[ωB97X-D3(BJ)] oxidative addition of HI to Rh(hfac)(CO) in the gas phase, giving RhH(hfac)I(CO), hfac: hexafluoroacetylacetonate: Hirshfeld charge on the Rh in the first reactant = 0.31 e, I-H distance (reacting bond in the second reactant) = 1.61 Å, I-H Mayer bond order (reacting bond in the second reactant) = 0.99, Hirshfeld charge on the I in the second reactant = -0.06 e
[ωB97X-D3(BJ)] oxidative addition of CH₃CH₂I to Rh(hfac)(CO)₂ in the gas phase, giving Rh(C₂H₅)(hfac)I(CO)₂, hfac: hexafluoroacetylacetonate: Hirshfeld charge on the Rh in the first reactant = 0.25 e, C-I distance (reacting bond in the second reactant) = 2.13 Å, C-I Mayer bond order (reacting bond in the second reactant) = 1.03, Hirshfeld charge on the C at the reaction site in the second reactant = -0.08 e